First-principles data

According to vdW-DF-cx, CsOsF6 in R-3 (-1.5% uniaxial strain along [1-100]) has a largest spin moment on one atom of 2.166 μB. At the r²SCAN level, cubic Rb2NbMnF6 in Fm-3m shows a largest spin moment on one atom of 4.383 μB. According to HSE06, monoclinic NiGa2S4 in C2/m (uniaxially strained by -4.5% along [010]) has a largest spin moment on one atom of 1.541 μB. At the B3PW91 level, orthorhombic MnO in Cmc21 shows a largest spin moment on one atom of 4.354 μB. Experiment gives MnO (Fm-3m) an ordered moment of 5 μB (for Mn, neutron diffraction). At the MS0 level, orthorhombic FeF4 in Cmmm (uniaxially strained by -0.75% along [100]) (remark: not the ground state) shows a largest spin moment on one atom of 3.292 μB. At the r2SCAN+D3(BJ) level, monoclinic CuAuF4 in C2/m (remark: doubtful: two programs disagree under rVV10) shows a largest spin moment on one atom of 0.684 μB and an energy of mixing from AuF2 and CuF2 in the Cmce structure of -0.161 meV/atom. At the HSE06 level, monoclinic NiAl2S4 in C2/m shows a largest spin moment on one atom of 1.570 μB. According to HSE06, NiPtCl6 in R-3 has a largest spin moment on one atom of 1.694 μB. At the optB88-vdW level, rhombohedral Y6CoO12 in R-3 shows a largest spin moment on one atom of 1.468 μB. According to r2SCAN+rVV10, CaCrBr5Cl in P1 has a largest spin moment on one atom of 2.763 μB. At the OFR2 level, MgNiO2 in I41/amd (+2% biaxial strain in the (001) plane) (remark: not the ground state) shows a largest spin moment on one atom of 1.619 μB. At the PBEsol level, monoclinic Sr2CrNbO6 in C2/m (remark: not the ground state) shows a largest spin moment on one atom of 2.343 μB.